Computed values

According to r²SCAN on HSE06 geometries, C on O's site next to F on O's site in bixbyite In2O3 [Ia-3] (charge 0, spin 1/2, about C1 symmetry, nucleus: In with 4 O at 2.11 to 2.23 Å and 1 C at 2.17 Å, 2.17 Å from the atom with the most spin) (remark: this charge is never the stable one; the isotropic part lacks core polarization) has an A_iso(¹¹⁵In) of 46.0 MHz and an axial component of the ¹¹⁵In hyperfine tensor, (A∥ − a_iso)/2 of 17.4 MHz.